According to HISS, Ag_Si–H_i in diamond cubic Si in Fd-3m, no. 227 (net spin 2 μB at charge 0 and 1 μB at charge -1) (remark: the spin is unsure; such values missed their lab check) has an emission width at 0 K (electron capture at charge 0) of 0.09 eV and an emission width at 0 K (hole capture at charge -1) of 0.11 eV.

According to r2SCAN, an In atom (neighbours O at 2.08, 2.10, 2.12, 2.13 and 2.14 Å; nearest metal In at 3.23 Å; 4.66 Å from the defect) at an O vacancy (charge +1; the missing O was bonded to 2 In, 1 Ga and 1 Zn; nearest metals Ga at 1.8 Å, Zn at 2.3 Å, In at 2.4 Å, In at 3.1 Å and Ga at 3.7 Å) in low-density a-InGaZnO4 (ρ = 5.24 g/cm³) (remark: a learned potential made the glass; this form is never the stable one in HSE06) has a net s spin on the atom (in its PAW sphere) of 0.005 electrons, a net p spin on the atom (in its PAW sphere) of 0.002 electrons and a net d spin on the atom (in its PAW sphere) of 0.001 electrons.

According to PBE0-D3(BJ)//ωB97X-D3(BJ), the dipolar dissociation (DD) channel e⁻ + GaCl2(NC4H8) → Cl⁻ + [GaCl(NC4H8)]⁺ + e⁻ (gas phase) (ligand: pyrrolidino) (remark: not checked against measurements) has a thermochemical threshold energy at 0 K of 7.81 eV.

At the r2SCAN level, tetragonal Mg2Ir5GeB2 in P4/mbm, no. 127 (r2SCAN structure) shows a mean Fermi velocity of 8.23 ×10⁵ m/s.

At the r2SCAN level, cubic Pt in Fm-3m, no. 225 (in shear on (001) along [100], other stresses relaxed) (remark: a lower, probably false magnetic state was set aside) shows a strain energy (at 5.2% shear strain) of 4.9 meV/atom, a strain energy (at 7% shear strain) of 7.1 meV/atom and a strain energy (at 10.5% shear strain) of 7.7 meV/atom.

According to PBEsol, a Ni_Al center in corundum (Al2O3) (charge -1, 2 unpaired electrons) has a distance from Ni to O (the 3 nearest O) of 1.97 Å, a stretching force constant between Ni and O (the 3 nearest O) of 6.5 eV/Å², a distance from Ni to O (the 4th to 6th nearest O) of 2.07 Å and a stretching force constant between Ni and O (the 4th to 6th nearest O) of 3.2 eV/Å².

According to transition-state theory on optB88-vdW//r2SCAN+rVV10 (no better than guessing on published processes), the initial uptake of tetraisopropoxohafnium with no inhibitor on bare Cu(111) versus amorphous Ta2O5 with 4.7 OH per nm² (precursor at 10 Pa) (remark: r2SCAN+rVV10 missed its lab check on sticking probabilities; first steps on ideal surfaces, not a film's selectivity; one patch of a glass that a learned potential made; the limits are for a further step that takes 1 s or no time; the slab has a lower form; this approach missed its lab check on selectivity; uptake on Cu(111) may be too high; uptake on Ta2O5 may be too high) has a lower limit of log10 of the uptake rate on Cu(111) over that on Ta2O5 (250 °C) of -1.0, a lower limit of log10 of the uptake rate on Cu(111) over that on Ta2O5 (350 °C) of -2.1, a upper limit of log10 of the uptake rate on Cu(111) over that on Ta2O5 (250 °C) of 0.0 and a upper limit of log10 of the uptake rate on Cu(111) over that on Ta2O5 (350 °C) of -0.1.

According to HSE06-D3(BJ)//r2SCAN+rVV10, the reaction [C5H7O2]* + MoO2Cl2 → Cl* + [C5H7O2]MoO2Cl at a full inhibitor layer of acetylacetone (enol) (bound by Hacac + NH2* → C5H7O2* + NH3; 3.4 per nm²) on amorphous Si3N4 with 4.3 NH2 and 4.3 NH per nm² (1.16 nm² cell) (remark: not checked against measurements; its edge-sharing tetrahedra may be unusually reactive; one patch of a glass that a learned potential made; the slab has a lower form) has a reaction energy (from the separated reactants to the adsorbed products) of 0.00 eV and a reaction energy (from the separated reactants to the separated products) of 0.02 eV.

At the HSE06 level, the Σ99 (557)[1-10] symmetric tilt grain boundary in rock-salt MgO (remark: not checked against measurements) shows a grain boundary energy of 2.334 J/m².

According to r2SCAN, an extra Na atom in amorphous SiOCN with 11% H (charge +1, mean over cells) (remark: not checked against measurements; the glass is a bond-switching model) has a barrier to migrate 10 Å from its lowest site of 0.88 eV.

At the ωB97M-V//ωB97X-D3(BJ) level, the gas-phase dissociation HNsBu2⁺ → CH3CH2CHNHCH(CH3)CH2CH3⁺ + CH3 (parent molecule: di-sec-butylamine) (remark: not checked against measurements) shows a dissociation energy at 0 K of 0.73 eV.

According to PBEsol, a H_i center in monoclinic HfO2 (charge -1) has an on-site force constant of H (softest direction) of 2.8 eV/Å², an on-site force constant of H (intermediate direction) of 6.8 eV/Å² and an on-site force constant of H (stiffest direction) of 8.0 eV/Å².

According to ωB97X-D3(BJ), gaseous Ru(CO)3(NCMe)⁻ (doublet, anion of: (acetonitrile)tricarbonylruthenium) has a largest C-Ru-N angle of 149 degrees.

At the optB88-vdW//rev-vdW-DF2 level, the reaction Al(N(CH3)2)2(CH3)* → Al(N(CH3)2)(CH3)* + N(CH3)2* on Al-terminated γ-TiAl(110) (remark: the same calculation in rev-vdW-DF2 missed its lab check) shows an activation barrier from the adsorbed reactant of 0.79 eV and an energy of the transition state relative to the gas-phase reactant of -1.91 eV.

According to harmonic transition-state theory on RPBE//rev-vdW-DF2, the elementary step CCHCHCHC* → CHCHCHC* + C* over Rh(111) in the presence of 4.0 preadsorbed N* per nm² (1.01 nm² cell) has a log10 of the forward rate constant in s⁻¹ (200 °C) of -8.1, a log10 of the forward rate constant in s⁻¹ (300 °C) of -4.5 and a log10 of the forward rate constant in s⁻¹ (400 °C) of -1.9.

At the rev-vdW-DF2 level, C2H6_ads → C2H5_ads + H_ads on aluminum-terminated Al3Ti(110) (remark: not checked against measurements) shows a reaction energy (each species adsorbed separately) of 0.53 eV.